We ran PBEsol on Cd4S2SeTe (space group P-4m2) and found that its hole mass (harmonic mean over directions) is 0.173 m_e, its shear modulus (Hill average) is 15.85 GPa, its Young's modulus (Hill average) is 43.30 GPa, its elastic constant C11 is 82.38 GPa and its elastic constant C12 is 33.39 GPa.
When Ir<sub>4</sub>Cr<sub>3</sub> (space group I4/mmm, #139) is calculated with PET-OMat-S (machine-learned potential), the energy of formation is -0.09 eV per atom.
Experimentally, unstrained YSi2 (phase not stated) has a band gap of 0 eV (metallic, no gap). We ran mBEEF on YSi<sub>2</sub> (yttrium disilicide) (space group P6/mmm, #191) (+2% uniaxial deformation along [0001]) and found that its calculated band gap is 0.00 eV.
When PtNi<sub>3</sub>Ti<sub>3</sub>As<sub>4</sub> (space group Cm, #8) is calculated with evGW0@r2SCAN, the calculated band gap is 0.90 eV.
When Nb2TiTa2C5 (space group R3m) is calculated with SevenNet-l3i5 (machine-learned potential), the lowest optical phonon at the zone centre (negative if imaginary) is 76.74 cm⁻¹.
When Rh<sub>3</sub>YB<sub>2</sub> (space group P6/mmm, #191) is calculated with PBEsol, the energy of formation is -0.75 eV per atom.
We ran HSE06 on Y2NiZn (space group P4/mmm) and found that its density of states within about 0.2 eV of the Fermi level is 0.545 states/eV per atom, its mean Fermi velocity is 4.885 10⁵ m/s, its shear modulus (Hill average) is 32.72 GPa, its Young's modulus (Hill average) is 85.29 GPa, its elastic constant C11 is 122.3 GPa and its elastic constant C12 is 49.44 GPa.
When BiNa<sub>2</sub>CsSe<sub>4</sub> (space group I-42m, #121) is calculated with vdW-DF-cx, the mean electron mass is 0.63 electron masses.